Simulation summary

| Formula | Symmetry | Case | Method | Remark | Result |
|---|---|---|---|---|---|
| Sn3Bi2Se3Te3 | C2/m | (010) plane strained biaxially by +2% | HSE06 | - | density of states N(E) averaged over approximately E_F ± 0.4 eV 0.211 states/eV per atom |
| Ta3Ge | I-4 | +3% biaxial strain in the (001) plane | PBEsol | - | density of states N(E) averaged over approximately E_F ± 0.4 eV 0.681 states/eV per atom; E_strain 34.33 meV atom⁻¹; mean in-plane stress σ_∥ (positive = tensile) 10.56 GPa |
| niobium nitride (NbN) | Cmcm | - | WC | - | density of states N(E) averaged over approximately E_F ± 0.4 eV 0.321 states/eV per atom |
| SrCu4Sn2 | I4/mcm | (001) plane strained biaxially by +2.4% | LDA | - | density of states N(E) averaged over approximately E_F ± 0.4 eV 0.320 states/eV per atom |
| Cu2ZnPbS4 | Ama2 | - | SCAN+rVV10 | - | density of states N(E) averaged over approximately E_F ± 0.4 eV 0.367 states/eV per atom |
| V7Pd9 | I4/mmm | - | r²SCAN | - | density of states N(E) averaged over approximately E_F ± 0.4 eV 0.985 states/eV per atom |
| Ge2Si3C2 | R3m | P = 1.5 GPa | GFN1-xTB (tight binding) | - | density of states N(E) averaged over approximately E_F ± 0.4 eV 0.137 states/eV per atom |
| CoAuAg4Sn6 | P-3m1 | at the lattice parameters of CoAuCu4Sn6 | r²SCAN | - | density of states N(E) averaged over approximately E_F ± 0.4 eV 0.375 states/eV per atom |
| HfMoSn2Se8 | C2/m | -2.25% biaxial (010) strain at constant perpendicular cell length | r2SCAN+rVV10 | - | density of states N(E) averaged over approximately E_F ± 0.4 eV 0.356 states/eV per atom; spin polarization around the Fermi energy 43.71 %; largest local spin magnetic moment μ_spin 1.715 Bohr magnetons; E_strain 7.989 meV atom⁻¹; mean in-plane stress σ_∥ (positive = tensile) -2.330 GPa |
| Hf3CdHg2Ga6 | C2/m | at 12 GPa | OFR2 | - | density of states N(E) averaged over approximately E_F ± 0.4 eV 0.287 states/eV per atom |
| Hf4Ni7Ge6 | Im-3m | P = 2.5 GPa | PBEsol | - | density of states N(E) averaged over approximately E_F ± 0.4 eV 0.731 states/eV per atom |
| YCrGa5 | P4/mmm | spin polarisation off | rMS-RPBEl | - | density of states N(E) averaged over approximately E_F ± 0.4 eV 0.739 states/eV per atom; total energy with respect to the ferromagnetically initialized calculation 673.6 meV per Cr atom |
| Ti8CdCu3 | C2/m | [001] axis strained by +2.4%, remaining dimensions unchanged | r²SCAN | - | density of states N(E) averaged over approximately E_F ± 0.4 eV 0.828 states/eV per atom; E_strain 4.864 meV atom⁻¹; uniaxial stress (tension positive) 4.281 GPa |
| Ti8Co3Ag | P4/mmm | - | LDA | - | density of states N(E) averaged over approximately E_F ± 0.4 eV 0.860 states/eV per atom; largest local spin magnetic moment μ_spin 0.000 Bohr magnetons |
| beta-Mn-type Mo3Al2C | - | - | r²SCAN | - | density of states N(E) averaged over approximately E_F ± 0.4 eV 0.629 states/eV per atom |
| PrAg7O12 | Im-3 | +0.75% uniaxial deformation along [110] | PBEsol | - | density of states N(E) averaged over approximately E_F ± 0.4 eV 0.345 states/eV per atom; E_strain 0.238 meV atom⁻¹; uniaxial stress (tension positive) 0.942 GPa |
| θ-Al2Cu | - | - | WC | - | density of states N(E) averaged over approximately E_F ± 0.4 eV 0.338 states/eV per atom |
| SnTa3Se6Te2 | P3m1 | P = 4.5 GPa | rev-vdW-DF2 | - | density of states N(E) averaged over approximately E_F ± 0.4 eV 0.511 states/eV per atom |
| NbMoTi2O8 | C222 | - | PBEsol | - | density of states N(E) averaged over approximately E_F ± 0.4 eV 0.445 states/eV per atom; spin polarization around the Fermi energy 49.34 %; largest local spin magnetic moment μ_spin 1.544 Bohr magnetons |
| Zr5TaRu8Ga2 | P2/m | - | r2SCAN+SOC | - | density of states N(E) averaged over approximately E_F ± 0.4 eV 0.284 states/eV per atom |
| InGeTe2 | P4/mmm | - | PBEsol | - | density of states N(E) averaged over approximately E_F ± 0.4 eV 0.415 states/eV per atom; E − E(R-3m ordering) 13.11 meV atom⁻¹ |
| ZrTiSi2 | Pmm2 | at 6 GPa | LDA | - | density of states N(E) averaged over approximately E_F ± 0.4 eV 0.563 states/eV per atom |
| FePd2Au | P4/mmm | ↑↑↓ spin order | AM05 | - | density of states N(E) averaged over approximately E_F ± 0.4 eV 0.821 states/eV per atom; spin polarization around the Fermi energy -12.73 %; largest local spin magnetic moment μ_spin 3.098 Bohr magnetons; relative energy ΔE (FM start = 0) 87.58 meV per Fe atom |
| MoAg7 | I4/mmm | - | HISS | not the ground state | density of states N(E) averaged over approximately E_F ± 0.4 eV 0.260 states/eV per atom; largest local spin magnetic moment μ_spin 3.656 Bohr magnetons |